First-principles data

the reaction Mo(CH2CHCH2)Cp(CO)2(g) + 3/2 (CH3)2NNH2(g) → Mo(s) + 13/6 CH3CHCH2(g) + 3/2 CH3NCH2(g) + 3/2 HCN(g) + 2 CO(g); ωB97M-V with measured sublimation enthalpies (remark: this method missed its lab check); heat of reaction at 298 K (ΔH) 1.37 eV